Within PBEsol on r2SCAN+rVV10 geometries, a short-circuited metal-insulator-metal stack (metal: Ir(111), insulator: wurtzite Al$_{0.86}$Sc$_{0.14}$N(0001)) (8 cation planes thick, ordered alloy with zigzag chains of the rarer cation, fcc Ir strained to fit the film, abrupt single-domain model) (remark: the same calculation in HSE06 missed its lab check) is found to have an electron barrier (interface that the polarization points away from) of 1.89 eV, an electron barrier (interface that the polarization points toward) of 2.19 eV, a hole barrier (interface that the polarization points away from) of 1.52 eV and a hole barrier (interface that the polarization points toward) of 1.22 eV. cleavage of the Si-O bond in Si(CH$_2$OH)(OH)$_2$-OSiH$_3$ by aqueous OH⁻, a cluster model for low-k dielectrics and silane monolayers (3 further explicit waters, etchant at 1 mol/L, associative path) was studied in B3LYP-D4/C-PCM (remark: this method missed its lab check), where its Gibbs energy rise at 25 °C (between the two points that set ωB97M-V's barrier) equals 64.1 kJ/mol. Ru(cyclo[C(CH2CH2)CHCHCHCH]) adsorbed on Al/Ru-terminated RuAl(110) was studied in optB88-vdW//rev-vdW-DF2 (remark: the same calculation in rev-vdW-DF2 missed its lab check), where its formation energy (against Ru(s), CH4(g) and H2(g)) equals 6.58 eV. Within rev-vdW-DF2, SiH$_3$N(CH$_3$)$_2$* dissociation into SiH$_2$N(CH$_3$)$_2$* and H* on Si-terminated CoSi$_2$(111) with 5.4 preadsorbed Co atoms per nm² (1.12 nm² cell) (remark: this method missed its lab check on clean surfaces' barriers; no saddle was found on the path) is found to have an energy of the proposed path's top relative to the gas-phase reactant of -2.97 eV. A surface Hf atom (bonded to 6 O, and to Cl of the adsorbate; 1.3 Å below the adsorbate-free surface's top heavy atom) beside reacted SiH3Cl (split into SiH3 (on O) and Cl (on Hf)) on amorphous HfO$_2$ with 6.7 OH groups/nm² (coverage 0.84 per nm²) was studied in r2SCAN ΔSCF on r2SCAN+rVV10 geometries (remark: its lab check passed, but had no case like this; one small patch, and a learned potential made the glass; its calibration, in a metal, may not carry over; other products may be lower; less sure for a transition metal in a compound), where its core-level Hf 4f7/2 binding energy (from the vacuum level of the adsorbate-free surface, calibrated to one measured line) equals 21.41 eV. Within PBEsol ΔSCF on r2SCAN geometries, an Al atom (bonded to 3 O at 1.74 to 2.04 Å and 1 N at 1.89 Å; 2.0 Å into the amorphous Al2O3 from the electrode's outer plane) in a stack of Al$_2$O$_3$ (amorphous) contacted on both sides by TaN(001) (remark: atoms' shifts narrowly missed their lab check; one small model of the interface; the stack has a lower, rebuilt form; the shift's zero is unsure by a few tenths of an eV; the frozen core made Al's shifts 12% off in test molecules) is found to have a core-level Al 2p binding-energy shift (relative to the mean line 3 to 5.5 Å from the metal in the amorphous Al2O3) of -0.71 eV, an initial-state part of the Al 2p shift (relative to the mean line 3 to 5.5 Å from the metal in the amorphous Al2O3) of -0.13 eV and a final-state (screening) part of the Al 2p shift (relative to the mean line 3 to 5.5 Å from the metal in the amorphous Al2O3) of -0.58 eV. A Ga atom (with a share of the trapped electrons; neighbours O at 1.86, 1.87 and 2.05 Å; nearest metal Zn at 2.40 Å; 2.12 Å from the defect) at an O vacancy with one H 2.5 Å away (charge -1; as H on metal; the missing O was bonded to 2 Ga and 2 Zn; the metals nearest to the vacant site are Zn at 1.6 Å, Ga at 2.1 Å, Ga at 2.2 Å, Zn at 2.4 Å and Ga at 3.6 Å) in amorphous Ga-Zn oxide (Ga:Zn = 2:1) was studied in DFT (r2SCAN) (remark: a learned potential made the glass; metals trap two of the electrons), where its gain of s electrons in the atom's sphere (relative to the same atom without the defect) equals 0.13. Within PBEsol on rescaled r2SCAN geometries, a free-standing (001) slab, 2.98 nm thick, of titanium silicide (TiSi$_2$) (Fddd) (with a the shortest axis and c the longest, 14 atomic layers, with 5.1 F atoms/nm² adsorbed in an ordered layer on the top face, 300 K, current along [1-10]) (remark: not checked against measurements) is found to have a ballistic conductance per width (Fermi level shifted by -0.2 eV) of 20.2 G₀/nm, a ballistic conductance per width (Fermi level shifted by -0.1 eV) of 19.5 G₀/nm, a ballistic conductance per width (Fermi level shifted by +0.1 eV) of 16.3 G₀/nm and a ballistic conductance per width (Fermi level shifted by +0.2 eV) of 16.5 G₀/nm. Within LAK on r2SCAN geometries, 4H-SiC (space group P6₃mc) with 1.56% of the C atoms replaced by Tl (7.6×10²⁰ cm⁻³) (periodic array of neutral dopants, site beside 4 Si (hexagonal), at the undoped r2SCAN lattice, site symmetry 3m, no spin-orbit coupling) (remark: not checked against measurements; another form is close in energy, and other methods may prefer it) is found to have a theoretical mean energy of the majority-spin Tl p level in the gap (above the valence band edge) of 1.42 eV, a theoretical bottom of the majority-spin Tl p level in the gap (above the valence band edge) of 1.21 eV, a theoretical top of the majority-spin Tl p level in the gap (above the valence band edge) of 1.70 eV, a filling of the majority-spin Tl p level in the gap of 100 % and a share on Tl of the majority-spin Tl p level in the gap of 31 %. the gas-phase reaction CoCp(CO)2 + SiF(OSiH3)3 → CoF(CO)2 + Si(OSiH3)3(cyclo[CHCHCHCHCH]) (second reactant: a molecular model of a fluoride; surface modeled: silica) was studied in ωB97X-D3(BJ) (remark: another of the model's groups binds in the highest saddle, which may lie too low), where its transition-state entropy at 298 K and 1 bar (relative to the separated reactants, singlet path, step 2 of 2) equals -228.2 J/(mol K) and its zero-point contribution to the transition-state enthalpy (relative to the separated reactants, singlet path, step 2 of 2) equals 1.0 kJ/mol. Within r2SCAN ΔSCF on r2SCAN+rVV10 geometries, a surface N atom (bonded to 3 H and Al; donating an H bond to N, donating an H bond to O; 0.1 Å above the adsorbate-free surface's top heavy atom) beside reacted acetic acid (split into C2H3O2 (with no bond to the surface) and H (on N)) on (10$\bar{1}$0)-oriented AlN whose outermost Al atoms each carry one NH$_2$ and whose outermost N atoms each carry one H (coverage 1.08 per nm²) (remark: its lab check passed, but had no case like this; other products may be lower) is found to have a core-level N 1s binding energy (from the vacuum level of the adsorbate-free surface, calibrated to one measured line) of 403.87 eV, a core-level N 1s binding-energy shift (relative to the substrate's own line) of 3.00 eV, an initial-state part of the N 1s shift (relative to the substrate's own line) of 1.67 eV and a final-state (screening) part of the N 1s shift (relative to the substrate's own line) of 1.33 eV. Within r2SCAN-D4/SMD//B3LYP-D4, the aqueous reaction CH3C(O)OOH + H12OSi6 (SMILES O[SiH]1[SiH2][SiH2][SiH2][SiH2][SiH2]1) → CH3COOH + H12O2Si6 (SMILES O[SiH]1O[SiH2][SiH2][SiH2][SiH2][SiH2]1) (undissociated molecules at 1 mol/L in pure water, no explicit solvent) (remark: checked against only a few measurements) is found to have a Gibbs energy of reaction at 25 °C of -496.8 kJ/mol. Within hybrid DFT (HSE06), the complex formed by a germanium dopant on an aluminum site and a nitrogen dopant on an oxygen site in sapphire (Al$_2$O$_3$) (charge +1, spin 1/2, about C1 symmetry, nucleus: Al with 5 O at 1.86 to 1.98 Å and 1 N at 1.92 Å, 1.92 Å from the atom with the most spin) is found to have a quadrupole coupling eQVzz/h of ²⁷Al of -3.94 MHz, a field-gradient asymmetry η of 0.65, a net spin on the atom (in its Voronoi cell) of 0.000 electrons, a net s spin on the atom (in its PAW sphere) of -0.002 electrons, a net p spin on the atom (in its PAW sphere) of -0.004 electrons and a net d spin on the atom (in its PAW sphere) of 0.001 electrons. A Zn atom (with a share of the trapped electrons; neighbours O at 1.94, 2.04 and 2.19 Å; nearest metal Ga at 2.47 Å; 3.65 Å from the defect) at interstitial H (charge -1; as a hydroxyl; nearest metals Zn at 2.5 Å, Ga at 2.5 Å, Zn at 2.6 Å, Zn at 2.7 Å and Zn at 3.0 Å) in a-Ga-Zn-O (cation ratio Ga:Zn = 1:2) was studied in HSE06 ΔSCF on r2SCAN geometries (remark: not checked against measurements; a learned potential made the glass; metals trap two of the electrons, and in HSE06 such forms are almost never as stable as charge +1; includes a lasting rearrangement of the glass; without the cell's charged background, about 0.2 eV higher per unit of positive charge), where its core-level Zn 2p binding-energy shift (relative to its element's mean in the defect-free film) equals -0.25 eV. An ordered monolayer of the alkyne C14H26 (R-C≡CH → RCC* + ½ H2, R = dodecyl) on bare Ag(111) substrate (5.56 molecules per nm², 2 per cell) was studied in rev-vdW-DF2 (remark: this kind of calculation missed its lab check; such tilts were far too large), where its mean tilt of the tails from the surface normal equals 17 degrees. The band of the wag of NH2 bonded to Hf and Si (the highest in wavenumber of 3 such; one mode per cell) at the reacting site after the step N-HfCl3* + N2H4 → N-HfCl2(NHNH2)* + HCl (earlier: HfCl4 binds at N-H and loses Cl as HCl) on β-phase Si$_3$N$_4$ (0001) surface with areal densities of 6.0 NH$_2$/nm² and 6.0 NH/nm² (1.5 nm² cell) was studied in r2SCAN+rVV10 (remark: not checked against measurements; the product may have lower forms), where its infrared intensity (per cell, field normal to the surface) equals 32 km/mol. Within r2SCAN with half a core hole, an O atom (neighbours Ga at 1.93 Å (which has 4 O), Ga at 1.93 Å (4 O), Zn at 1.99 Å (4 O), Zn at 2.20 Å (4 O); 2.36 Å from the defect) at an O vacancy (charge +2; the missing O was bonded to 1 In, 2 Ga and 1 Zn; nearest metals In at 2.2 Å, Ga at 2.3 Å, Ga at 2.3 Å, Zn at 2.4 Å and Ga at 3.2 Å) in amorphous multicomponent oxide with In, Ga and Zn cations in a mole ratio of 1:2:1 (1 eV broadening, energy scale calibrated to ZnO's measured peak) (remark: such values missed their lab check; a learned potential made the glass; includes a lasting rearrangement of the glass) is found to have an onset of the O K-edge absorption (where the cross-section reaches 0.25 Mb) of 533.25 eV, a centroid of the O K-edge absorption (over 528 to 548 eV) of 538.72 eV and a peak energy of the O K-edge absorption (the only peak) of 536.8 eV. A Zn atom (bonded to 3 O; to 4 O without the defect; 2.57 Å from the defect) at an O vacancy holding one H (charge +1; as H on metal; the missing O was bonded to 3 In and 1 Zn; nearest metals In at 2.1 Å, In at 2.2 Å, Zn at 2.6 Å, In at 2.7 Å and Zn at 2.9 Å) in amorphous In-Ga-Zn oxide (In:Ga:Zn = 3:1:1) was studied in LAK on r2SCAN geometries (remark: such values missed their lab check; a learned potential made the glass), where its quadrupole coupling C_Q of ⁶⁷Zn equals 47.9 MHz. Within r2SCAN on PBEsol geometries, amorphous Ir50Ta50 (melt-quenched) (remark: a learned potential made the glass) is found to have a density of states at the Fermi level of 0.64 states/(eV atom). HCOOH on bare hex-La$_2$O$_3$(0001) (coverage 0.83 per nm², intact) was studied in r2SCAN+rVV10 (remark: at best metastable, as a reacted form is lower in r2SCAN+rVV10; a bond of the surface opens), where its adsorption energy (negative if bound) equals -1.11 eV. layered hexagonal (held flat) AlN with Zn on 8.33% of the cation sites and Hf on 8.33% of the cation sites (clamped to the wurtzite phase's (0001) plane at +3% biaxial strain, one quasi-random Al40Zn4Hf4N48 cell) was studied in r2SCAN+rVV10, where its effective coordination number of N equals 4.0 and its mean bond length of N equals 1.919 Å. A zinc dopant on an aluminum site in Ni-Al compound Ni$_2$Al$_3$ (P$\bar{3}$m1) (the lowest of the inequivalent sites) was studied in PBEsol on r2SCAN geometries (remark: not checked against measurements), where its solution energy (against bulk Zn and bulk Al) equals 0.78 eV. Within r2SCAN+rVV10, Sn3/Pt(111) (lowest heaped or upright form) (remark: the program warned about an electronic state) is found to have a shortest Sn-Sn distance within the cluster of 2.89 Å, a shortest distance to a surface Pt atom of 2.59 Å, a net Bader charge on the cluster of 1.52 e, a net Hirshfeld spin moment on the cluster of 0.8 μB and an adhesion energy against the free cluster frozen in this shape (positive if bound) of 7.65 eV. *CH$_3$CH$_2$I → *CH$_3$CHI + *H on CH$_2$CHCHCH$_2$*-precovered Mo(110), 1.8 CH$_2$CHCHCH$_2$* nm⁻² (1.12 nm² cell) was studied in optB88-vdW//rev-vdW-DF2 (remark: the same calculation in rev-vdW-DF2 missed its lab check on clean surfaces' barriers; the layer has a lower arrangement that the search missed; only an estimate, as no saddle converged; a reactant or product has no intact minimum; further bonds break past the saddle), where its activation barrier from the adsorbed reactant equals 0.20 eV.